DFT results

Ca2Au8Zn3Ga in C222
functional: r2SCAN
electronic density of states at the Fermi level N(EF): 0.33 per eV per atom

Pt₄PdV₅ in P4/mmm, no. 123
functional: r2SCAN
electronic density of states at the Fermi level N(EF): 0.74 per eV per atom

RuFeMgP₂ in I4̄m2, no. 119
functional: r2SCAN
electronic density of states at the Fermi level N(EF): 0.49 per eV per atom

InPd₆Ta in P4/mmm, no. 123
functional: r2SCAN
electronic density of states at the Fermi level N(EF): 0.12 per eV per atom

HfGa2Al in I-4m2
functional: r2SCAN
electronic density of states at the Fermi level N(EF): 0.25 per eV per atom

SrNbTeO6 in P-31c
functional: r2SCAN
electronic density of states at the Fermi level N(EF): 0.38 per eV per atom

CaLaPd4 in F-43m
functional: r2SCAN
electronic density of states at the Fermi level N(EF): 0.66 per eV per atom

In₃RuLa₈ in P6₃mc, no. 186
functional: r2SCAN
electronic density of states at the Fermi level N(EF): 0.55 per eV per atom